Computed values

formula, space group, case, functional, remark, result
a single Ag adatom at a B step (with a triangular microfacet) of Cu(111), -, -, transition-state theory on RPBE with r2SCAN+rVV10's prefactor, "the same calculation in r2SCAN+rVV10 missed its lab check on barriers; only a scale, as the barrier is under 3 kT", "intralayer hop rate per path on the terrace, 25 °C 2.8e+11 s⁻¹; intralayer hop rate per path on the terrace, 100 °C 3.7e+11 s⁻¹; intralayer hop rate per path on the terrace, 250 °C 5.2e+11 s⁻¹; intralayer hop rate per path on the terrace, 400 °C 6.3e+11 s⁻¹"
dissociative ionization of gaseous ZrS by electron impact to give Zr + S⁺ + 2 e⁻, -, -, r2SCAN-D4//ωB97X-D3(BJ), not checked against measurements; a ground state's spin is unsure; an atom's spin-orbit lowering may be too small, thermochemical onset at 0 K 16.23 eV
the reaction HI* → H* + I* on Al/Sc-terminated Al3Sc(111), -, -, rev-vdW-DF2, the saddle is mainly another motion than the bond's breaking, I-H bond length in the transition state (breaking bond) 1.65 Å; magnitude of the TS imaginary frequency with the slab atoms held fixed 395 cm^-1; net charge on the adsorbate at the saddle point (Bader partitioning) -0.05 e; ZPE difference between transition state and initial state -0.02 eV
amorphous InGaZnO4 with a low mass density of 5.24 g cm⁻³, -, "In atom (bonded to 4 O; to 6 O without the defect; 2.53 Å from the defect) at an O vacancy (charge +2; the missing O was bonded to 2 In and 2 Zn; nearest metals Zn at 2.3 Å, In at 2.5 Å, Zn at 3.1 Å, Ga at 3.3 Å and In at 3.3 Å)", HSE06 on r2SCAN geometries, "such values missed their lab check, which had only other elements; a learned potential made the glass; the sign means little, as η is near 1", ¹¹⁵In quadrupole coupling C_Q (eQV_zz/h) -184 MHz
"bare Si(100), with buckled dimers (p(2×2))", -, "(tert-butyl)phosphine adsorbed, 1.18 nm² cell", transition-state theory on rev-vdW-DF2//r2SCAN+rVV10, this method missed its lab check on desorption, Arrhenius activation energy of molecular desorption at 250 °C 1.48 eV; log10(k_des/s⁻¹) for molecular desorption at 150 °C -0.4; log10(k_des/s⁻¹) for molecular desorption at 250 °C 3.0; log10(k_des/s⁻¹) for molecular desorption at 350 °C 5.3; log10(k_des/s⁻¹) for molecular desorption at 450 °C 6.9
"hydroxylated monoclinic HfO2(-111), with 2.3 terminal OH and 2.3 bridging OH per nm²", -, "surface Hf atom (bonded to 6 O, and to O of the adsorbate; 1.8 Å below the adsorbate-free surface's top heavy atom; one of 2 alike) beside reacted CF3COOH (split into C2F3O2 (on Hf) and H (on O)), coverage 0.76 per nm²", r2SCAN+rVV10, other products may be lower, shortest Hf–O bond length 2.06 Å; longest Hf-O bond distance 2.25 Å; length of the Hf-O bond to the adsorbed species 2.24 Å
3-atom Co nanocluster on a single-layer 1T-PtSe2 nanosheet, -, no reaction with the surface, r2SCAN+rVV10, this method missed its lab check; rests on an intact structure that is metastable against reacting with the surface, energy of the heaped or upright form less the flat-lying form 0.44 eV
adsorbed Si atom on the Si termination of C54 TiSi2(111), -, "ideal cut, with a the shortest axis and c the longest", RPBE + transition-state theory with r2SCAN vibrations, "the same calculation in r2SCAN missed its lab check on pure metals' adatoms; another, rearranged cut of this plane is lower; the path runs obliquely to this direction", "base-10 logarithm of the defect diffusion coefficient (cm²/s) parallel to [-110] at 300 °C -7.7; log10 [δ_sD_s (cm³/s)] along [-110], 100 °C, stoichiometric compound -22.5; log10 [δ_sD_s (cm³/s)] along [-110], 300 °C, stoichiometric compound -18.0; log10 [δ_sD_s (cm³/s)] along [-110], 400 °C, stoichiometric compound -16.8"
a single Ir adatom at a close-packed step of Rh(100), -, -, transition-state theory on RPBE with PBEsol's prefactor, "the same calculation in r2SCAN+rVV10 missed its lab check on barriers; the prefactor is assumed, and may be tenfold off", frequency per pathway of exchange descent at the step edge at 25 °C 0.012 s⁻¹; frequency per pathway of exchange descent at the step edge at 100 °C 9.0 s⁻¹; frequency per pathway of exchange descent at the step edge at 250 °C 16000 s⁻¹; frequency per pathway of exchange descent at the step edge at 400 °C 1.1e+06 s⁻¹
alpha-quartz silicon(IV) oxide, "P3_221, no. 154", "oxygen vacancy paired with an arsenic substitutional on silicon (V_O–As_Si), charge 0, spin 1/2, about C1 symmetry, nucleus: O with 2 Si at 1.62 Å, 1.62 Å from the atom with the most spin, the higher in isotropic coupling's size of 2 such", HSE06, -, p-orbital spin population in the atom's PAW sphere 0.049 electrons
Mo5Si3, I4/mcm, "Si on Mo's site, site of multiplicity 16 and symmetry m..", r2SCAN + dilute-defect thermodynamics with r2SCAN vibrations, not checked against measurements, log₁₀ of the thermal-equilibrium defect concentration per lattice site at 400 °C at exact stoichiometry -15.7; base-10 logarithm of the equilibrium number of defects per lattice site at 400 °C in off-stoichiometric material with 0.2 at.% excess molybdenum -22.0; base-10 logarithm of the equilibrium number of defects per lattice site at 400 °C in off-stoichiometric material with 0.2 at.% excess silicon -8.5
HF* on Al/Rh-terminated RhAl(110), -, -, detailed balance with unit sticking on rev-vdW-DF2, this method missed its lab check on binding energies, log₁₀ of the desorption rate coefficient in s⁻¹ at 200 °C 11.4; log₁₀ of the desorption rate coefficient in s⁻¹ at 300 °C 11.7; log₁₀ of the desorption rate coefficient in s⁻¹ at 400 °C 11.9
Zn substituting for Si at the (110) twin boundary in MnP-type NiSi, -, 1.47 solute atoms per nm², r²SCAN, -, minimum Zn-Ni distance 2.40 Å; minimum Zn-Si distance 2.49 Å; Bader-analysis charge state of the zinc solute (negative = electrons gained) 0.32 e; normal expansion relative to the clean grain boundary -0.01 Å
body-centered cubic wolfram, -, "vacancy paired with substitutional indium (V_W–In_W), lowest-energy state along the hop path", PBEsol, this method missed its lab check, relaxation volume -2.3 Å3
amorphous In-Ga-Zn-O (In:Ga:Zn = 1:3:2), -, "O atom (bonded to 1 In, 1 Ga and 1 Zn; 3.71 Å from the defect) at interstitial H (charge +1; as a hydroxyl; nearest metals Ga at 2.5 Å, In at 2.6 Å, Zn at 2.7 Å, Ga at 2.9 Å and Ga at 3.3 Å)", r²SCAN, such values missed their lab check; a learned potential made the glass, C_Q (e²qQ/h) of ¹⁷O 4.51 MHz; quadrupole asymmetry parameter η 0.83
the aqueous cleavage of the Si-O bond of Si(OH)3-OSn(OH)3 (a cluster model of a silicate of Sn) by water (helped by H3PO4), -, "3 further explicit waters, etchant at 1 mol/L, associative path", LC-ωPBE-D3(BJ)/SMD//B3LYP-D4, "this method missed its lab check; includes the metal's uptake of water; the metal may hold too few waters; forms with a further bridge, which can be much lower, were left out", "Gibbs free energy of the reactant complex relative to the separated reactants at 25 °C -40.7 kJ mol⁻¹; ΔG of TS1 for Si-O bond formation at 25 °C with respect to the separate reactants 23.5 kJ mol⁻¹; ΔG of the first intermediate (adduct) vs. separated reactants at 25 °C 11.9 kJ mol⁻¹; G(TS2) − G(separated reactants) for H transfer at 25 °C 15.6 kJ mol⁻¹; Gibbs free energy change from the separated reactants to the second intermediate, an adduct, at 25 °C 16.8 kJ mol⁻¹; Gibbs free energy of the third intermediate (adduct) relative to the separated reactants at 25 °C 0.6 kJ mol⁻¹"
cuprite (red copper oxide), -, "hydrogen at an interstitial site paired with a chlorine substitutional on oxygen (H_i–Cl_O), global-minimum configuration found for each charge state", HSE06, the supercell may bias an open shell's anisotropy; not checked against measurements, "minimum dE_f/dε over defect orientations for biaxial tensile strain in the (001) plane, q = -1, EF at the VBM -13 meV/%; maximum dE_f/dε over defect orientations for biaxial tensile strain in the (001) plane, q = -1, EF at the VBM 17 meV/%; lowest slope of formation energy vs. tensile strain among defect orientations, uniaxial stress along [110], charge -1, Fermi level at the valence band maximum -42 meV/%; formation energy change per unit tensile strain under [110] uniaxial stress, highest value over orientations, q = -1, EF at the valence band maximum 54 meV/%"
monoclinic (P21/c) HfO2 with Mg on 6.25% of the cation sites and Ta on 12.5% of the cation sites, -, "stress-free, one quasi-random Hf26Ta4Mg2O64 cell", r2SCAN+rVV10, -, crystal density 9.887 g cm⁻³; effective phonon frequency of the polar modes 342 cm^-1
Yb-substituted wurtzite AlN (25% cation-site substitution), -, "stress-free, Al36Yb12N48 SQS supercell, one configuration", r²SCAN, the same calculation in r2SCAN+rVV10 missed its lab check, "high-frequency dielectric constant perpendicular to the c axis 4.81; ε∞,∥ 4.96"
4H-SiC (P63mc) doped with 7.6×10²⁰ cm⁻³ B (1.56% of the Si sublattice), -, "periodically repeated neutral dopants, h site coordinated by 4 C, r2SCAN lattice constants of the pristine host, site symmetry 3m, no SOC", r²SCAN, "the same calculation in HSE06 missed its lab check; another form is close in energy, and other methods may prefer it", hole optical mass 1.10 mₑ; unscreened plasma frequency 0.972 eV
Ta(CH3O)3(NH3)* → Ta(CH3O)2(NH3)* + CH3O* on the N-terminated ε-TaN(10-11) surface, -, -, harmonic transition-state theory on RPBE//rev-vdW-DF2, -, base-10 logarithm of the forward reaction rate constant in s⁻¹ at 200 °C 13.0; base-10 logarithm of the forward reaction rate constant in s⁻¹ at 300 °C 13.1; base-10 logarithm of the forward reaction rate constant in s⁻¹ at 400 °C 13.1; base-10 logarithm of the per-site reverse rate constant in s⁻¹ at 300 °C and unit coverages 3.5
adsorbed niobium atom on the Al-terminated (110) facet of Al3Nb in the D0_22 phase, -, "without reconstruction, thermodynamically most stable termination", RPBE, the same calculation in r2SCAN missed its lab check on pure metals' adatoms; its lowest form is Nb on Al's site plus Al adatom; uses lower magnetic states in which it wasn't relaxed, "activation energy for migration along [-110] 1.02 eV; sum of formation and migration energies for diffusion along [-110], stoichiometric composition at 300 °C 2.96 eV; saddle-point energy for migration along [-110] relative to the path's lowest metastable state 0.57 eV; migration barrier perpendicular to [-110] 1.43 eV; ΔEf + ΔEm for diffusive transport perpendicular to [-110], stoichiometric crystal at 300 °C 3.37 eV; transition-state energy above the lowest-lying metastable state on the migration path across [-110] 0.98 eV"
zb-Al0.83Sc0.17N:Y with Y on 2.08% of cation sites, -, "stress-free, Al39Sc8YN48 SQS supercell, one configuration", PBEsol, not checked against measurements, unit-cell edge length a 4.472 Å
dissociation of BrF4⁻ into BrF3 and F⁻ in the gas phase, -, -, ωB97M-V//ωB97X-D3(BJ), not checked against measurements, energy of dissociation at 0 K 3.03 eV
pristine RuAl(110), -, "surface Ru atom (bonded to H, 6 Al and 4 Ru, and to C of the adsorbate; 0.1 Å above the adsorbate-free surface's top heavy atom) beside reacted SiMe3(OMe) (split into C3H9OSi (on Al and Ru) and CH3 (on Al and Ru)), adsorbate coverage of 1.00 per nm²", r2SCAN ΔSCF on r2SCAN+rVV10 geometries, "its lab check passed, but had no case like this; its calibration, in a metal, may not carry over; other products may be lower", ruthenium 3d5/2 electron binding energy below the Fermi level after calibration against a single experimental peak 278.77 eV
sodium calcium tantalum oxide Na2Ca2Ta3O10, "I4/mmm, no. 139", r2SCAN-relaxed structure, r²SCAN, -, Fermi velocity averaged over the Fermi surface 6.58 ×10⁵ m/s
wurtzite AlN, P63mc, "interstitial Co, in the growth that favours it most, with chemical potentials relative to the elements of 0 eV for Co", r2SCAN with HSE06 band edges, a lower state may be missing; an unsure finite-size correction; not checked against measurements, formation energy at the VBM for charge state +3 0.12 eV; formation energy at the VBM for charge state +2 0.84 eV
ZrO2 (zirconium(IV) oxide), "P4_2/nmc, no. 137", rhenium substitutional on zirconium (Re_Zr), HSE06, "spin-orbit coupling matters here, and is left out; less sure for a partly filled d or f shell; the host's gap may be too narrow", transition level ε(0/-) measured from the VBM 4.48 eV; transition level ε(0/-) measured down from the CBM 1.26 eV
reaction Ti(N(CH3)2)2Cl2(g) + 11/6 [AlCl3]2(g) + 9/2 H2(g) → Al3Ti(s) + 2/3 AlCl3(g) + 2 CH3NCH2(g) + 11 HCl(g), -, -, r2SCAN+rVV10//rev-vdW-DF2, "this method missed its lab check, putting depositions too far uphill", "ZPE-uncorrected reaction energy (electronic energies only) 16.91 eV; ΔG_rxn (200 °C, each gas at 1 bar) 12.17 eV; ΔG_rxn (300 °C, each gas at 1 bar) 11.26 eV; ΔG_rxn (400 °C, each gas at 1 bar) 10.37 eV"
one Sr atom adsorbed on suspended graphene with an SW(55-77) defect, -, -, r2SCAN+rVV10, this method missed its lab check, "binding energy at the global-minimum site with respect to the free atom, positive if bound 2.40 eV; energy at the penetration transition state, referenced to the free atom 8.03 eV; ΔE at the most stable site vs. bulk Sr -0.42 eV; saddle-point energy for Sr permeation through the sheet, relative to bulk Sr 10.01 eV; energy at the most stable site relative to an adatom on the pristine sheet -1.14 eV; relative energy of the pass-through transition state (zero: adatom on pristine sheet) 9.29 eV"
amorphous In-Ga mixed oxide with a molar In-to-Ga ratio of 1:1, -, "O atom (bonded to 4 In at 2.09 to 2.31 Å), quenched structure 3, no defects", LAK on r2SCAN geometries, "such values missed their lab check; a learned potential made the glass; the sign means little, as η is near 1", C_Q (e²qQ/h) of ¹⁷O 2.92 MHz
Pt(111) with 3.7×10¹⁴ F/cm² on its terrace, -, "etch step *PtF2 + *F → PtF3(g) (the Pt is an adatom, and takes F from the terrace), lateral cell area of 1.07 nm²", transition-state theory on rev-vdW-DF2//r2SCAN+rVV10, not checked against measurements; its electronic state is in doubt; the products lie above the transition state, log10 k for crossing the barrier at 25 °C (k in s⁻¹) 0.3; log10 k for crossing the barrier at 250 °C (k in s⁻¹) 5.6; log10 k for crossing the barrier at 600 °C (k in s⁻¹) 8.4